{"compound": "MgZr3", "space_group": "#139", "system": "+1.5% (001) biaxial strain", "method": "DFT-HSE06", "calculated band gap E_g [eV]": 0.00}
{"compound": "HfZr5Al3N3", "space_group": "#8", "method": "HSEsol", "calculated band gap E_g [eV]": 0.00}